DFT results

r2SCAN+rVV10 run on As3 Ba2 Cd2 Li1 in P63/mmc finished: density = 5.61 g/cm³, energy above competing phases = 18 meV/atom, cohesive energy = 3.19 eV/atom
r2SCAN+rVV10 run on Cs2NiBi2 in Cmcm finished: density = 6.49 g/cm³, energy above competing phases = 97 meV/atom, cohesive energy = 2.65 eV/atom
r²SCAN run on Li2 Mg1 Pb3 in P-3m1 finished: density = 7.72 g/cm³, energy above competing phases = 4 meV/atom, cohesive energy = 2.47 eV/atom, states at Fermi level = 0.31 per eV per atom
r²SCAN run on Be1 F4 Sr1 in P21/c finished: density = 3.87 g/cm³, energy above competing phases = 8 meV/atom
r²SCAN run on H2 Li1 Pd2 in I4/mmm, no spin finished: density = 7.43 g/cm³, states at Fermi level = 0.256 per eV per atom
r²SCAN run on B4 Mo1 Ru1 Ti4 in P4/m finished: density = 6.42 g/cm³, energy above competing phases = 34 meV/atom, cohesive energy = 6.39 eV/atom, states at Fermi level = 0.26 per eV per atom
r²SCAN run on S4 Sn3 Sr1 in R3m finished: density = 4.33 g/cm³, cohesive energy = 3.88 eV/atom
r²SCAN run on hexagonal CoO finished: density = 5.40 g/cm³, cohesive energy = 4.89 eV/atom [measured: CoO (Fm-3m): cohesive energy 911.8 kJ/mol (298.15 K, atomisation enthalpy at 298 K); CoO (cubic, Fm-3m): density 6.45 g/cm³ (298 K)]
PBEsol run on Ca1 Li2 Si1 in Fm-3m finished: density = 1.98 g/cm³, states at Fermi level = 0.03 per eV per atom
r²SCAN run on O12 Sc1 Sm2 V3 in I41/amd finished: density = 4.77 g/cm³, energy above competing phases = 26 meV/atom
r²SCAN run on Lu2CSb in P63/mmc finished: density = 9.86 g/cm³, energy above competing phases = 31 meV/atom, cohesive energy = 5.51 eV/atom, states at Fermi level = 0.26 per eV per atom
r²SCAN run on Cu3 In1 Pd2 Zn4 in R-3m finished: density = 9.26 g/cm³, energy above competing phases = 52 meV/atom, cohesive energy = 3.07 eV/atom, states at Fermi level = 0.27 per eV per atom
r2SCAN+rVV10 run on Cl4 Na2 Pd1 in Cmmm finished: density = 3.03 g/cm³, energy above competing phases = 114 meV/atom, cohesive energy = 3.13 eV/atom
r²SCAN run on Y3Ru6Sn5 in Immm finished: density = 8.68 g/cm³, energy above competing phases = 83 meV/atom, cohesive energy = 5.12 eV/atom, states at Fermi level = 0.57 per eV per atom
r²SCAN run on NbOsB3 in Cmcm finished: density = 11.01 g/cm³, energy above competing phases = 90 meV/atom, cohesive energy = 7.09 eV/atom, states at Fermi level = 0.30 per eV per atom
r²SCAN run on Ba5 Hf3 O15 Sb2 in C2/m finished: density = 7.60 g/cm³, energy above competing phases = 35 meV/atom, cohesive energy = 6.15 eV/atom
r²SCAN run on Sc1 Zr1 in Pm-3m finished: density = 4.79 g/cm³, energy above competing phases = 193 meV/atom, cohesive energy = 4.68 eV/atom, states at Fermi level = 2.17 per eV per atom
r2SCAN+rVV10 run on cubic perovskite CsMgCl3 finished: density = 3.42 g/cm³, cohesive energy = 3.64 eV/atom [measured: CsMgCl3 (hexagonal, CsNiCl3 type, P63/mmc): density 3.07 g/cm³ (single crystal, directly measured density)]
r2SCAN+rVV10 run on Ba2 Bi3 La2 in R-3m finished: density = 6.11 g/cm³, energy above competing phases = 134 meV/atom, cohesive energy = 4.02 eV/atom
PBEsol run on F1 La1 O5 Ti2 in Cm finished: density = 4.65 g/cm³
r²SCAN run on Mn2Pd4As in I4/mmm finished: density = 9.26 g/cm³, energy above competing phases = 42 meV/atom, cohesive energy = 4.11 eV/atom, states at Fermi level = 0.24 per eV per atom
PBEsol run on alpha-PbSnF4 in P4/nmm finished: density = 6.93 g/cm³ [measured: density 6.57 g/cm³ (tetragonal, X-ray density)]
r²SCAN run on LiPdH in P213 finished: density = 6.33 g/cm³, energy above competing phases = 20 meV/atom, cohesive energy = 3.07 eV/atom
r2SCAN+rVV10 run on KTl2TaS4 in I-42m finished: density = 5.61 g/cm³, energy above competing phases = 7 meV/atom, cohesive energy = 4.30 eV/atom